Within DFT-r2SCAN, Sn3Pt4PdLa2 (space group P-4m2) is found to have a small-sphere absorption in water over the 400–700 nm range of 22 μm²/μm³ and a small-sphere absorption in water over the 700–1350 nm range of 7.1 μm²/μm³.

Within DFT-r2SCAN, In5Pd3Ba (space group Cmcm) is found to have a small-sphere absorption in water over the 400–700 nm range of 25 μm²/μm³ and a small-sphere absorption in water over the 700–1350 nm range of 4.3 μm²/μm³.

SnIn2Au3 (space group Immm) was studied in DFT-r2SCAN, where its small-sphere absorption in water over the 400–700 nm range equals 6.7 μm²/μm³ and its small-sphere absorption in water over the 700–1350 nm range equals 1.9 μm²/μm³.

Within r2SCAN+rVV10, Sn2Ba3Sb4 (space group C2/m) is found to have a small-sphere absorption in water over the 400–700 nm range of 12 μm²/μm³ and a small-sphere absorption in water over the 700–1350 nm range of 4.2 μm²/μm³.